According to transition-state theory with Eckart tunneling on ωB97M-V//ωB97X-D3(BJ), the homogeneous gas-phase protolytic reaction between SnCl4 and CH3CH2OH producing Sn(CH3CH2O)Cl3 and HCl (remark: this method missed its lab check on rates) has a log10 of the per-collision reaction probability at 100 °C in the high-pressure limit of -11.1, a log10 of the per-collision reaction probability at 200 °C in the high-pressure limit of -9.9, a log10 of the per-collision reaction probability at 300 °C in the high-pressure limit of -9.1 and a log10 of the per-collision reaction probability at 400 °C in the high-pressure limit of -8.5.

According to rev-vdW-DF2, the band of the antisymmetric C-H stretch of CH3 bonded to C (2 modes per cell) at the reacting site after the step O-MoCl4* + AlEt3 → O-MoEtCl3* + AlEt2Cl (earlier: MoCl5 binds at O-H and loses Cl as HCl) on alpha-cristobalite SiO2 (101) surface carrying 4.9 × 10¹⁴ single silanols/cm² (1.6 nm² cell) (remark: such values missed their lab check in r2SCAN+rVV10; the product may have lower forms) has an intensity-weighted band center in the harmonic approximation of 2996 1/cm.

At the RPBE//rev-vdW-DF2 level, SiCl4* → SiCl3* + Cl* on a CoSi(100) slab (Co/Si-terminated) with a preadsorbed Cp coverage of 1.9 nm⁻² (1.56 nm² cell) (remark: DFT didn't follow the whole path; the clean surface's cell may differ in width) shows a transition-state destabilisation relative to the clean surface, both energies referenced to the gas (positive = less stable) of -0.07 eV.

According to LAK on r2SCAN geometries, an In atom (bonded to 6 O; 3.11 Å from the defect) at an O vacancy holding one H (charge -1; as H on metal; the missing O was bonded to 1 In, 1 Ga and 1 Zn; nearest metals In at 1.7 Å, Ga at 1.8 Å, Ga at 2.7 Å, Ga at 3.1 Å and In at 3.7 Å) in amorphous In-Ga-Zn oxide (In:Ga:Zn = 3:2:1) (remark: such values missed their lab check, which had only other elements; a learned potential made the glass; metals trap two of the electrons, and in HSE06 such forms are almost never as stable as charge +1; includes a lasting rearrangement of the glass; the sign means little, as η is near 1) has a ¹¹⁵In NMR quadrupolar coupling parameter C_Q of -160 MHz.

At the r2SCAN ΔSCF on r2SCAN+rVV10 geometries level, a surface Si atom (bonded to 2 Si and Ge, and to Cl of the adsorbate; 0.7 Å below the adsorbate-free surface's top heavy atom) beside intact adsorbed HfCl4 on p(2×2) asymmetric-dimer phase of clean Si0.5Ge0.5(100) (coverage 0.82 per nm²) (remark: its lab check passed, but had no case like this; one random arrangement of the alloy) shows a Si 2p3/2 BE (vs. E_vac of the adsorbate-free surface, one-point calibration to experiment) of 104.88 eV, an E_B(Si 2p3/2) − E_B(substrate Si 2p3/2) of 0.67 eV, a Si 2p3/2 CLS in the initial-state approximation, relative to the substrate peak of 0.58 eV and a Si 2p3/2 core-level shift from the substrate line (final-state part only) of 0.09 eV.

At the binary-encounter-Bethe (BEB) theory on Hartree-Fock orbitals with an ωB97M-V threshold level, gaseous Te(NEt2)(OH) (name: (diethylamido)(hydroxo)tellurium) (remark: not checked against measurements) shows a Maxwellian-averaged ionization rate coefficient at an electron temperature of 2 eV of 8.2e-16 m³/s, a Maxwellian-averaged ionization rate coefficient at an electron temperature of 3 eV of 5.1e-15 m³/s, a Maxwellian-averaged ionization rate coefficient at an electron temperature of 5 eV of 2.8e-14 m³/s and a Maxwellian-averaged ionization rate coefficient at an electron temperature of 10 eV of 1.4e-13 m³/s.

According to PBEsol on HSE06 geometries, the S–W complex (S_O–W_Hf) in baddeleyite-type HfO2 (charge -1, spin 3/2, on the O site with 3 Hf at a mean 2.08 Å, about C1 symmetry, nucleus: O with 3 Hf at 2.04 to 2.11 Å, 3.0 Å from the atom with the most spin) has an a_iso(¹⁷O) of -7.24 MHz, an anisotropic part b of the ¹⁷O hyperfine interaction (A∥ = a_iso + 2b) of -1.32 MHz, a ¹⁷O quadrupole coupling constant of 2.26 MHz and a Voronoi atomic spin population ρ of 0.045 electrons.

According to HSE06-D3(BJ)//r2SCAN+rVV10, the reaction Al* + CH3OH(g) → Al(OCH3)* + H* (on O) at a top Al atom (originally bonded to 3 O) on adsorbate-free amorphous Al2O3 (1.11 nm² cell) (remark: not checked against measurements; one patch of a glass that a learned potential made) has a reaction energy for uptake of the ligand of -2.49 eV.

According to RPBE//rev-vdW-DF2, CF2CCHC(CF2)O adsorbate on Al/Cu-terminated θ-phase CuAl2(101) (remark: the same calculation in rev-vdW-DF2 missed its lab check) has a ΔE_form (ref. H2O(g), CH4(g), HF(g), H2(g)) of 10.80 eV.

According to DD-PBE0 on HSE06 geometries, the Nb–F complex (Nb_Zr–F_i) in monoclinic ZrO2 (charge -2, spin 1, about C1 symmetry, nucleus: Zr with 7 O at 2.08 to 2.25 Å, 3.51 Å from the atom with the most spin) (remark: not checked against measurements) has a quadrupole interaction constant eQV_zz/h for zirconium-91 of -17.3 MHz.

According to PBE0-D3(BJ)/SMD//B3LYP-D4 with 12 explicit outer waters, the equilibrium [VO(H2O)5]²⁺ + C2H4O7P2⁴⁻ ⇌ [VO(C2H5O7P2)(OH)(H2O)2]²⁻ + 2 H2O in aqueous solution (ligand, in any protonation state: 1-hydroxyethane-1,1-diphosphonate) (remark: the same calculation in ωB97M-V/SMD missed its lab check; the method's mean absolute error on like measurements is 3.3 log units; a structure keeps a stray imaginary mode) has a binding constant expressed as log10 K at 25 °C of 21.2.

According to HSE06 hybrid DFT, the Au–Sb complex (Au_Si–Sb_Si) in diamond cubic Si (charge 0, spin 1, about C3v symmetry, nucleus: Si with 3 Si at 2.33 to 2.35 Å and 1 Sb at 2.53 Å, 4.17 Å from the atom with the most spin, mean of 3 alike) (remark: the ground state is unsure; the isotropic part lacks core polarization) has a ²⁹Si HFC A_xx (principal value of smallest magnitude) of -0.95 MHz, an intermediate-magnitude principal value of the ²⁹Si hyperfine tensor of -0.99 MHz and a ²⁹Si A-tensor eigenvalue of greatest magnitude of -4.53 MHz.

At the r2SCAN+rVV10//rev-vdW-DF2 level, the reaction CO* → C* + O* on Mo(110) precovered with 6.2 I per nm² (1.12 nm² cell) (remark: not checked against measurements) shows a reaction energy for separately adsorbed reactants and products of -1.50 eV.

According to RPBE on rescaled rev-vdW-DF2 geometries, Pd(100) with subsurface interstitial P (1.6 P atoms/nm², most stable site up to 2.15 Å deep) (remark: the same calculation in rev-vdW-DF2 missed its lab check on pure metals; a host atom moved far off its site; metastable, as a structure with a displaced host atom lies lower) has an E_abs(P) vs. PH3(g) − 3/2 H2(g) (exothermic if < 0) of -1.61 eV and an energy relative to the adsorbed state P* of 0.86 eV.

At the HSE06 on r2SCAN geometries level, Zn_i at the P-terminated core of the 30° Shockley partial in cubic AlP [F-43m, No. 216] (Burgers vector 1/6⟨112⟩, line along ⟨110⟩, glide plane (111), core structure: glide set, with its core atoms paired along the line, one defect per 15.5 Å of line) (remark: the same calculation in r2SCAN missed its lab check in Si) shows a binding energy to the dislocation (positive = attractive) at a Fermi level 1.08 eV above the VBM of 1.76 eV and a binding energy to the dislocation (positive = attractive) at a Fermi level 1.72 eV above the VBM of 3.04 eV.

At the optB88-vdW//rev-vdW-DF2 level, HCOOH* decomposition to CHOH* + O* over Rh(211) in the presence of coadsorbed ethylcyclopentadienyl (EtCp) at 1.7 nm⁻² (1.78 nm² cell) (remark: the same calculation in rev-vdW-DF2 missed its lab check on clean surfaces' barriers; any barrier to entering the layer is left out) shows an E_a,app (from the gas-phase reactant) of -0.22 eV.

At the DD-PBE0 level, the F_O defect in a-In-Zn-O (In/Zn = 2/1) (mean over sites) (remark: a learned potential made the glass; not checked against measurements; a lower hop is often missed; one hop doesn't show how mobile it is; the sites that gave a value needn't be typical) shows a lowest barrier to a single site-to-site hop of F, q = +1 of 1.27 eV.

At the rev-vdW-DF2//r2SCAN+rVV10 level, the reaction N-H* + Sn(tBu)(NMe2)3 → N-Sn(tBu)(NMe2)2* + HNMe2 (first ligand exchange) on (0001) surface of β-Si3N4 covered with NH2 (6.0 nm⁻²) and NH (6.0 nm⁻²) (1.50 nm² cell) (remark: r2SCAN+rVV10 missed its lab check on barriers) shows a transition-state energy above the adsorbed reactants of 1.26 eV, a transition-state energy relative to the separated reactants of 0.34 eV and an E_a,rev (from adsorbed products) of 0.20 eV.

At the DD-RSH-CAM level, substitutional Ir on the Zn site in cubic ZnS shows an E_ZPL (electron capture, initial charge +1) of 2.92 eV, a reorganisation energy λ for electron capture by a centre of charge +1 of 0.43 eV, a mean phonon energy of the q → q − 1 electron-capture transition with q = +1 of 40 meV, a lower bound on the Huang–Rhys factor S for electron capture in charge state +1 of 10.8, a classical ΔE_b for nonradiative electron capture at charge +1 of 3.58 eV and a peak emission energy E_em for electron capture at charge +1 (if radiative) of 2.49 eV.

According to r2SCAN-D4/SMD//B3LYP-D4, the breaking of the Si-O bond in a cluster model of SiO2, Si(OH)2F-OSiH3, on reaction with OH⁻ in the aqueous phase (4 further explicit waters, etchant at 1 mol/L, associative path) (remark: this method missed its lab check) has a ΔG of the reactant complex vs. separated reactants (25 °C) of -37.3 kJ/mol, a Gibbs free energy of the first transition state (Si-O bond formation and 2 H transfers) relative to the separated reactants at 25 °C of 21.2 kJ/mol, a ΔG_IM relative to the sum of the isolated reactants (adduct intermediate, T = 25 °C) of -25.5 kJ/mol, a Gibbs free energy change ΔG on going from the separated reactants to the second TS (Si–O scission) at 25 °C of 6.4 kJ/mol and a relative Gibbs energy of the post-reaction complex (25 °C, separated reactants as zero) of -32.8 kJ/mol.

According to PBEsol ΔSCF on r2SCAN geometries, a vacancy of O next to interstitial H in HfSiO4 [I41/amd] (charge -1, atom: Si with 3 O at 1.68 to 1.71 Å, 1.4 Å from the defect) (remark: such values missed their lab check; the frozen core may make Si's shifts 10 to 20% too large) has a Si 2p core-level shift relative to the perfect crystal of -1.68 eV.

According to r2SCAN on HSE06 geometries, the Ca–Li complex (Ca_Ga–Li_Ga) in beta-Ga2O3 [C2/m, No. 12] (charge -2, spin 1/2, on the Ga site with 4 O at a mean 1.84 Å and the Ga site with 6 O at a mean 2.00 Å, about C1 symmetry, nucleus: Ca with 6 O at 2.15 to 2.36 Å, part of the defect, 2.28 Å from the atom with the most spin) (remark: the isotropic part lacks core polarization) has an isotropic ⁴³Ca hyperfine coupling a of 4.02 MHz and an anisotropic ⁴³Ca hyperfine constant b (A∥ = a + 2b) of 0.12 MHz.

According to rev-vdW-DF2, a parallel bilayer of GaSe-type AlSe on SnS2 in AbC CaaC stacking (sites lettered from the bottom, anions in capitals, strained to a common lattice) (remark: not checked against measurements; sensitive to the choice of valence shells) has an energy relative to AbC AbbA stacking of 76.47 meV per unit cell and a perpendicular distance between facing atomic planes of neighbouring layers of 3.762 angstrom.

According to HSE06//r2SCAN+rVV10, initially bare anatase TiO2(001), after adsorbing 7.0 HF per nm² (1.28 nm² cell) (remark: a rebuilt layer, which a real surface needn't reach; the starting surface has a lower form) has a HOMO level of the slab's upper half relative to vacuum of -8.39 eV and a CBM of the slab's upper half vs. vacuum of -4.51 eV.